First-principles data

CuBiO2 in Pma2, No. 28, P = 5 GPa by rev-vdW-DF2 → d_max from Bi to its first coordination shell 2.372 Å, volumetric strain -16.63 %
Sr2ZnPBi in Cmc2_1, No. 36 by r2SCAN → d_max from Bi to its first coordination shell 3.404 Å